## chalcopyrite copper indium disulfide(110) slab, 5.9 Å thick
PBE+D4 results
ionization potential: 5.18 eV
observed: CuInS2 (I-42d): ionisation energy 5.05 eV

## corundum-type In2O3 (R-3c), (0001) surface, 9.8 Å film
PBE results
ionization potential: 6.42 eV
observed: In2O3 (Ia-3): ionisation energy 8.15 eV

## monoclinic hafnium(IV) oxide(010) slab (P21/c), 10.4 Å thick
HSE06@PBE results
ionization potential: 4.89 eV

## ordered Hf0.5Zr0.5O2(010) slab (P21/m), 5.4 Å thick
LDA results
ionization potential: 5.70 eV